Calculations on an O atom (bonded to 3 Ga; 2.82 Å from the defect) at interstitial H (charge +1; as a hydroxyl; nearest metals Ga at 2.4 Å, Ga at 2.4 Å, Ga at 2.7 Å, Ga at 2.8 Å and Ga at 3.2 Å) in a-In–Ga–Zn–O with cation ratio In:Ga:Zn = 1:2:1 with HSE06 on r²SCAN geometries (remark: such values missed their lab check; a learned potential made the glass; includes a lasting rearrangement of the glass) yield an electric quadrupole coupling constant C_Q of the O-17 nucleus of 5.11 MHz.

Calculations on an O atom (bonded to 2 Ga and 1 Zn; 2.60 Å from the defect) at an O vacancy (charge +2; the missing O was bonded to 3 In and 1 Ga; nearest metals In at 2.1 Å, Ga at 2.3 Å, In at 2.5 Å, In at 3.0 Å and Ga at 3.3 Å) in amorphous InGaZnO$_4$ (a-InGaZnO$_4$) with LAK on r²SCAN geometries (remark: such values missed their lab check; a learned potential made the glass; includes a lasting rearrangement of the glass; the sign means little, as η is near 1) yield an electric quadrupole coupling constant C_Q of the O-17 nucleus of 4.03 MHz.

Calculations on an O atom (bonded to 4 In at 2.17 to 2.27 Å) in amorphous In2O3 (defect-free, quenched sample 1) with r2SCAN (remark: such values missed their lab check; a learned potential made the glass) yield an electric quadrupole coupling constant C_Q of the O-17 nucleus of 3.98 MHz and a quadrupole asymmetry parameter η of 0.18.

Calculations on an O atom (bonded to 1 Ga and 2 Zn; 3.78 Å from the defect) at an O vacancy holding one H (charge +1; as H on metal; the missing O was bonded to 2 Ga and 1 Zn; nearest metals Ga at 2.0 Å, Ga at 2.0 Å, Zn at 2.9 Å, Ga at 3.2 Å and Ga at 3.3 Å) in a-In–Ga–Zn–O with cation ratio In:Ga:Zn = 1:3:2 with LAK on r²SCAN geometries (remark: such values missed their lab check; a learned potential made the glass) yield an electric quadrupole coupling constant C_Q of the O-17 nucleus of 4.67 MHz.

With HSE06 on r²SCAN geometries, we obtain for an O atom (bonded to 2 In and 1 Ga; 3.64 Å from the defect) at interstitial H (charge -1; as a hydroxyl; nearest metals Zn at 2.5 Å, In at 2.6 Å, In at 2.6 Å, Ga at 2.7 Å and Zn at 2.9 Å) in a-In–Ga–Zn–O with cation ratio In:Ga:Zn = 5:1:6 (remark: such values missed their lab check; a learned potential made the glass; it may ionize in a larger cell; metals trap two of the electrons, and in HSE06 such forms are almost never as stable as charge +1) an electric quadrupole coupling constant C_Q of the O-17 nucleus of 4.95 MHz.

Calculations on an O atom (bonded to 3 Ga at 1.84 to 1.88 Å) in amorphous Ga-Zn mixed oxide with a molar Ga-to-Zn ratio of 2:1 (defect-free, melt-quenched sample 2) with r2SCAN (remark: such values missed their lab check; a learned potential made the glass) yield an electric quadrupole coupling constant C_Q of the O-17 nucleus of 5.77 MHz and a quadrupole asymmetry parameter η of 0.27.

Calculations on an O atom (bonded to 3 In and 1 Zn at 2.05 to 2.39 Å) in amorphous In-Zn mixed oxide with a molar In-to-Zn ratio of 1:1 (defect-free, melt-quenched sample 4) with LAK on r²SCAN geometries (remark: such values missed their lab check; a learned potential made the glass) yield an electric quadrupole coupling constant C_Q of the O-17 nucleus of 2.33 MHz.

With HSE06 on r²SCAN geometries, we obtain for an O atom (bonded to 4 In at 2.10 to 2.25 Å) in a-In–Ga–Zn–O with cation ratio In:Ga:Zn = 2:1:1 (defect-free, melt-quenched sample 7) (remark: such values missed their lab check; a learned potential made the glass) an electric quadrupole coupling constant C_Q of the O-17 nucleus of -1.07 MHz.